First-principles data

Crystal	Space group	Functional	Result
Zn<sub>2</sub>SnTe<sub>4</sub> (zinc tin telluride)	P-42m	r2SCAN+rVV10	rms thermal displacement of Zn atoms parallel to c at 298 K 0.131 angstrom; u<sub>rms</sub> of Zn perpendicular to c at 298 K 0.128 angstrom; rms thermal displacement of Sn atoms parallel to c at 298 K 0.103 angstrom; u<sub>rms</sub> of Sn perpendicular to c at 298 K 0.115 angstrom; rms thermal displacement of Te atoms parallel to c at 298 K 0.120 angstrom; u<sub>rms</sub> of Te perpendicular to c at 298 K 0.114 angstrom
Cu2GaCrO4	P-3m1	r2SCAN+U	rms thermal displacement of O atoms parallel to c at 298 K 0.063 angstrom; u<sub>rms</sub> of O perpendicular to c at 298 K 0.071 angstrom
hexagonal yttrium hydroxide	-	r2SCAN	rms thermal displacement of Y atoms parallel to c at 298 K 0.065 angstrom; u<sub>rms</sub> of Y perpendicular to c at 298 K 0.082 angstrom; rms thermal displacement of O atoms parallel to c at 298 K 0.098 angstrom; u<sub>rms</sub> of O perpendicular to c at 298 K 0.094 angstrom; rms thermal displacement of H atoms parallel to c at 298 K 0.233 angstrom; u<sub>rms</sub> of H perpendicular to c at 298 K 0.156 angstrom
TlMnCl3	Pnma	r2SCAN+U+rVV10	root mean square displacement (RMSD) of Tl along the crystallographic a axis at 298 K 0.179 angstrom; square root of the b-axis mean-square displacement of Tl at 298 K 0.150 angstrom; rms thermal displacement of Tl atoms parallel to c at 298 K 0.161 angstrom; root mean square displacement (RMSD) of Mn along the crystallographic a axis at 298 K 0.139 angstrom; square root of the b-axis mean-square displacement of Mn at 298 K 0.113 angstrom; rms thermal displacement of Mn atoms parallel to c at 298 K 0.134 angstrom
BaFe<sub>2</sub>(P<sub>2</sub>O<sub>7</sub>)<sub>2</sub>	C2/c	r2SCAN+U	root mean square displacement (RMSD) of P along the crystallographic a axis at 298 K 0.067 angstrom; square root of the b-axis mean-square displacement of P at 298 K 0.074 angstrom; rms thermal displacement of P atoms parallel to c at 298 K 0.073 angstrom; root mean square displacement (RMSD) of O along the crystallographic a axis at 298 K 0.097 angstrom; square root of the b-axis mean-square displacement of O at 298 K 0.096 angstrom; rms thermal displacement of O atoms parallel to c at 298 K 0.102 angstrom
Cu<sub>2</sub>BeSnTe<sub>4</sub> (copper beryllium tin telluride)	I-4	r2SCAN+rVV10	rms thermal displacement of Te atoms parallel to c at 298 K 0.100 angstrom; u<sub>rms</sub> of Te perpendicular to c at 298 K 0.100 angstrom
CdGaPS	R3m	r2SCAN	rms thermal displacement of Cd atoms parallel to c at 298 K 0.105 angstrom; u<sub>rms</sub> of Cd perpendicular to c at 298 K 0.124 angstrom; rms thermal displacement of Ga atoms parallel to c at 298 K 0.094 angstrom; u<sub>rms</sub> of Ga perpendicular to c at 298 K 0.091 angstrom; rms thermal displacement of P atoms parallel to c at 298 K 0.092 angstrom; u<sub>rms</sub> of P perpendicular to c at 298 K 0.086 angstrom
Ca<sub>2</sub>NCl (calcium nitride chloride)	R-3m	r2SCAN	rms thermal displacement of Ca atoms parallel to c at 298 K 0.083 angstrom; u<sub>rms</sub> of Ca perpendicular to c at 298 K 0.082 angstrom; rms thermal displacement of N atoms parallel to c at 298 K 0.091 angstrom; u<sub>rms</sub> of N perpendicular to c at 298 K 0.081 angstrom; rms thermal displacement of Cl atoms parallel to c at 298 K 0.095 angstrom; u<sub>rms</sub> of Cl perpendicular to c at 298 K 0.103 angstrom